Calculated properties

| Formula | Case | Theory | Remark | Result |
|---|---|---|---|---|
| methylated amorphous SiO2 (a model of SiOCH), with 2.8 Si-CH3 and 1.4 OH per nm² | reaction MeSH → SMe* + H* (by S-H scission, opening one of the surface's Si-O bonds; MeSH = methanethiol), 1.45 nm² cell, gas at 10 Pa | transition-state theory on r²SCAN+rVV10 | this method missed its lab check on sticking probabilities; one patch of a glass that a learned potential made; the product can fall back, so it assumes a further step that takes 1 s; the slab may have a lower form | log10 of the net turnover frequency in s⁻¹ at 150 °C, neglecting competing reactions -11.4; log10 of the net turnover frequency in s⁻¹ at 250 °C, neglecting competing reactions -11.6; log10 of the net turnover frequency in s⁻¹ at 350 °C, neglecting competing reactions -11.8; log10 of the net turnover frequency in s⁻¹ at 450 °C, neglecting competing reactions -12.0 |
| clean (0001) facet of Ru | reaction Ru(EtCp)(dmpd) → C14H19Ru* + H* (by C-H scission; Ru(EtCp)(dmpd) = (2,4-dimethylpentadienyl)(ethylcyclopentadienyl)ruthenium) at a full inhibitor layer of acetic acid (bound by AcOH → C2H3O2* + ½ H2; 7.6 per nm²), less one molecule per cell,, surface cell area 1.57 nm², p = 10 Pa | transition-state theory on rev-vdW-DF2//r²SCAN+rVV10 | not checked against measurements; a product has no bond to the surface, and might desorb; assumes that the H is carried off; with estimated vibrations | log10 of the net turnover frequency in s⁻¹ at 150 °C, neglecting competing reactions -15.8; log10 of the net turnover frequency in s⁻¹ at 250 °C, neglecting competing reactions -13.0; log10 of the net turnover frequency in s⁻¹ at 350 °C, neglecting competing reactions -11.0 |
| Cu2O(100) slab with 5.6 bridge-bonded OH per nm² (native Cu oxide model) | reaction O-H* + Ru(tmm)(CO)3 → O-Ru(CO)3(tmm·H)* (Ru(tmm)(CO)3 = tricarbonyl(trimethylenemethane)ruthenium) at a full inhibitor layer of acetylacetone (enol) (bound by Hacac + OH* → C5H7O2* + H2O; 2.8 per nm²), surface cell area 1.43 nm², p = 10 Pa | transition-state theory on r²SCAN+rVV10 | not checked against measurements; a higher saddle may lie on the way; from a constrained structure, not a true saddle; the product can fall back, so it assumes a further step that takes 1 s; the true top may be higher; with estimated vibrations | log10 of the net turnover frequency in s⁻¹ at 150 °C, neglecting competing reactions -34.9; log10 of the net turnover frequency in s⁻¹ at 250 °C, neglecting competing reactions -30.9; log10 of the net turnover frequency in s⁻¹ at 350 °C, neglecting competing reactions -28.2 |
| clean (110) facet of W | reaction HfCp2Me2 → Hf(C5H5)2Me* + Me* (HfCp2Me2 = bis(cyclopentadienyl)dimethylhafnium) at a full inhibitor layer of bis(dimethylamino)dimethylsilane (bound by SiMe2(NMe2)2 → SiC4H12N* + C2H6N*; 1.3 per nm²), less one molecule per cell,, surface cell area 1.48 nm², p = 10 Pa | transition-state theory on optB88-vdW//r²SCAN+rVV10 | not checked against measurements; the product can fall back, so it assumes a further step that takes 1 s; with estimated vibrations | log10 of the net turnover frequency in s⁻¹ at 150 °C, neglecting competing reactions -7.6; log10 of the net turnover frequency in s⁻¹ at 250 °C, neglecting competing reactions -6.5; log10 of the net turnover frequency in s⁻¹ at 350 °C, neglecting competing reactions -7.9 |
| clean (111) facet of Cu | reaction SiMe2(nOct)(NMe2) → SiMe2(nOct)* + NMe2* (SiMe2(nOct)(NMe2) = (dimethylamino)dimethyl(octyl)silane), surface cell area 1.48 nm², p = 10 Pa | transition-state theory on r²SCAN+rVV10 | this method missed its lab check on sticking probabilities; crowded by its periodic images; the product can fall back, so it assumes a further step that takes 1 s; with estimated vibrations | log10 of the net turnover frequency in s⁻¹ at 150 °C, neglecting competing reactions -9.1; log10 of the net turnover frequency in s⁻¹ at 250 °C, neglecting competing reactions -6.1; log10 of the net turnover frequency in s⁻¹ at 350 °C, neglecting competing reactions -7.1; log10 of the net turnover frequency in s⁻¹ at 450 °C, neglecting competing reactions -8.5 |
| clean (0001) facet of Co | reaction Mo(MeCp)(CO)2(NO) → Mo(MeCp)(CO)(NO)* + CO* (Mo(MeCp)(CO)2(NO) = dicarbonyl(methylcyclopentadienyl)(nitrosyl)molybdenum), surface cell area 0.84 nm², p = 10 Pa | transition-state theory on r²SCAN+rVV10 | this method missed its lab check on sticking probabilities; a higher saddle may lie on the way; the product can fall back, so it assumes a further step that takes 1 s | log10 of the net turnover frequency in s⁻¹ at 150 °C, neglecting competing reactions 3.9; log10 of the net turnover frequency in s⁻¹ at 250 °C, neglecting competing reactions 3.5; log10 of the net turnover frequency in s⁻¹ at 350 °C, neglecting competing reactions 3.1; log10 of the net turnover frequency in s⁻¹ at 450 °C, neglecting competing reactions 2.8 |
| pristine (100) surface of TiN | reaction [C4H9S]* + WF6 → F* + [C4H9S]WF5 at a full inhibitor layer of butanethiol (bound by BuSH → C4H9S* + ½ H2; 5.6 per nm²), less one molecule per cell,, surface cell area 1.78 nm², p = 10 Pa | transition-state theory on optB88-vdW//r²SCAN+rVV10 | not checked against measurements; an unconfirmed saddle; other bonds change too; the reference layer relaxed to a lower form; with estimated vibrations | log10 of the net turnover frequency in s⁻¹ at 250 °C, neglecting competing reactions -0.5; log10 of the net turnover frequency in s⁻¹ at 400 °C, neglecting competing reactions -0.6; log10 of the net turnover frequency in s⁻¹ at 550 °C, neglecting competing reactions -0.6 |
| clean (110) facet of Mo | reaction Ru(tmm)(CO)3 → C7H5O3Ru* + H* (by C-H scission; Ru(tmm)(CO)3 = tricarbonyl(trimethylenemethane)ruthenium) at a full inhibitor layer of butanethiol (bound by BuSH → C4H9S* + ½ H2; 5.9 per nm²), surface cell area 1.54 nm², p = 10 Pa | transition-state theory on optB88-vdW//r²SCAN+rVV10 | not checked against measurements; from a constrained structure, not a true saddle; the final products' energy is unknown; the inhibitors move aside, over an unknown barrier; with estimated vibrations | log10 of the net turnover frequency in s⁻¹ at 150 °C, neglecting competing reactions -42.5; log10 of the net turnover frequency in s⁻¹ at 250 °C, neglecting competing reactions -35.0; log10 of the net turnover frequency in s⁻¹ at 350 °C, neglecting competing reactions -29.8 |
| AlN(0001), with NH2 on three in four of the top Al atoms and NH3 on the rest | reaction N-H* + Ru(chd)(CO)3 → N-Ru(CO)3(chd·H)* (with further changes of bonds; Ru(chd)(CO)3 = tricarbonyl(1,3-cyclohexadiene)ruthenium), 1.00 nm² cell, gas at 10 Pa | transition-state theory on optB88-vdW//r²SCAN+rVV10 | r2SCAN+rVV10 missed its lab check on sticking probabilities; includes a surface proton's move; other bonds change too; the polar slab has an unscreened field; the product can fall back, so it assumes a further step that takes 1 s; with estimated vibrations | log10 of the net turnover frequency in s⁻¹ at 150 °C, neglecting competing reactions -28.8; log10 of the net turnover frequency in s⁻¹ at 250 °C, neglecting competing reactions -25.9; log10 of the net turnover frequency in s⁻¹ at 350 °C, neglecting competing reactions -23.9; log10 of the net turnover frequency in s⁻¹ at 450 °C, neglecting competing reactions -22.4 |
| a-Al2O3 (7.2 OH/nm²) | reaction O-H* + MoO2Cl2 → O-MoO2Cl* + HCl at a full inhibitor layer of acetic acid (bound by AcOH + OH* → C2H3O2* + H2O; 5.4 per nm²), less one molecule per cell,, surface cell area 1.11 nm², p = 10 Pa | transition-state theory on rev-vdW-DF2//r²SCAN+rVV10 | not checked against measurements; one patch of a glass that a learned potential made; the reference layer relaxed to a lower form; the slab has a lower form; with estimated vibrations | log10 of the net turnover frequency in s⁻¹ at 250 °C, neglecting competing reactions -4.9; log10 of the net turnover frequency in s⁻¹ at 400 °C, neglecting competing reactions -4.0; log10 of the net turnover frequency in s⁻¹ at 550 °C, neglecting competing reactions -3.4 |
| hydroxylated monoclinic ZrO2(-111), with 4.5 bridging OH per nm² | reaction O-H* + MoCl5 → O-MoCl4* + HCl at a full inhibitor layer of trimethoxy(propyl)silane (bound by Si(nPr)(OMe)3 + H* → SiC5H13O2* + CH4O; 2.3 per nm²), 1.33 nm² cell, gas at 10 Pa | transition-state theory on optB88-vdW//r²SCAN+rVV10 | not checked against measurements; a higher saddle may lie on the way; a product has no bond to the surface, and might desorb; a surface atom is drawn up, over an unknown barrier; from a constrained structure, not a true saddle; other bonds change too; with estimated vibrations | log10 of the net turnover frequency in s⁻¹ at 250 °C, neglecting competing reactions -23.5; log10 of the net turnover frequency in s⁻¹ at 400 °C, neglecting competing reactions -18.4; log10 of the net turnover frequency in s⁻¹ at 550 °C, neglecting competing reactions -15.0 |
| a-HfO2 (6.7 OH/nm²) | reaction O-H* + Hf(NMe2)4 → O-Hf(NMe2)3* + HNMe2 (Hf(NMe2)4 = tetrakis(dimethylamido)hafnium) at a full inhibitor layer of CF3COOH (bound by CF3COOH + OH* → C2O2F3* + H2O; 4.2 per nm²), less one molecule per cell,, surface cell area 1.19 nm², p = 10 Pa | transition-state theory on optB88-vdW//r²SCAN+rVV10 | not checked against measurements; from a constrained structure, not a true saddle; one patch of a glass that a learned potential made; with estimated vibrations | log10 of the net turnover frequency in s⁻¹ at 150 °C, neglecting competing reactions 1.1; log10 of the net turnover frequency in s⁻¹ at 250 °C, neglecting competing reactions -0.1; log10 of the net turnover frequency in s⁻¹ at 350 °C, neglecting competing reactions -1.0 |
| amorphous Si3N4 with 4.3 NH2 and 4.3 NH per nm² | reaction N-H* + MoO2(acac)2 → N-MoO(OH)(acac)2* (MoO2(acac)2 = bis(acetylacetonato)dioxomolybdenum), 2.33 nm² cell, gas at 10 Pa | transition-state theory on rev-vdW-DF2//r²SCAN+rVV10 | this method missed its lab check on sticking probabilities; its edge-sharing tetrahedra may be unusually reactive; one patch of a glass that a learned potential made; the product can fall back, so it assumes a further step that takes 1 s; the slab has a lower form; with estimated vibrations | log10 of the net turnover frequency in s⁻¹ at 150 °C, neglecting competing reactions -9.3; log10 of the net turnover frequency in s⁻¹ at 250 °C, neglecting competing reactions -10.6; log10 of the net turnover frequency in s⁻¹ at 350 °C, neglecting competing reactions -11.5; log10 of the net turnover frequency in s⁻¹ at 450 °C, neglecting competing reactions -12.1 |
| clean C54-TiSi2(001) | reaction MoO2Cl2 → MoO2Cl* + Cl* at a full inhibitor layer of ethanol (bound by EtOH → C2H5O* + H*; 5.1 per nm²), less one molecule per cell,, surface cell area 1.57 nm², p = 10 Pa | transition-state theory on r²SCAN+rVV10 | not checked against measurements; an unconfirmed saddle; other bonds change too; the inhibitors move aside, over an unknown barrier; the product can fall back, so it assumes a further step that takes 1 s; the slab has a lower form; with estimated vibrations | log10 of the net turnover frequency in s⁻¹ at 250 °C, neglecting competing reactions 4.2; log10 of the net turnover frequency in s⁻¹ at 400 °C, neglecting competing reactions 3.6; log10 of the net turnover frequency in s⁻¹ at 550 °C, neglecting competing reactions 0.6 |
| a-TiO2 (4.1 OH/nm²) | reaction O-H* + Ru(tmm)(CO)3 → O-Ru(CO)3(tmm·H)* (Ru(tmm)(CO)3 = tricarbonyl(trimethylenemethane)ruthenium) at a full inhibitor layer of 3-hexyne (bound by hexyne + H* → C6H11*; 2.7 per nm²), less one molecule per cell,, surface cell area 1.46 nm², p = 10 Pa | transition-state theory on ωB97M-V//r²SCAN+rVV10 | not checked against measurements; its electronic state is in doubt; one patch of a glass that a learned potential made; the product can fall back, so it assumes a further step that takes 1 s; with estimated vibrations | log10 of the net turnover frequency in s⁻¹ at 150 °C, neglecting competing reactions -8.9; log10 of the net turnover frequency in s⁻¹ at 250 °C, neglecting competing reactions -7.6; log10 of the net turnover frequency in s⁻¹ at 350 °C, neglecting competing reactions -8.1 |